Calculated properties

PBE gives IrWO<sub>5</sub> (Amm2, no. 38) a volume of 13.4 Å^3/atom.
PET-OMAD-S (machine-learned potential) gives Nb<sub>3</sub>WMo<sub>3</sub> (R3m, no. 160) (remark: without LO-TO splitting) a highest Γ-point phonon frequency of 233 1/cm.
LDA predicts that FeCo3Pd2 (P3m1) has a net spin moment of 1.33 μB per atom.
r2SCAN predicts that InGaSeTe (R3m, no. 160) (biaxial ε<sub>∥</sub> = -3%, (0001) plane) has a calculated E<sub>gap</sub> of 1.10 eV.